Computed values

We ran vdW-DF2 on Hf(OiPr)4 adsorbed on bare Co(0001) (coverage 0.68 per nm², intact) and found that its shortest adsorbate–surface Hf–Co distance is 3.06 angstrom.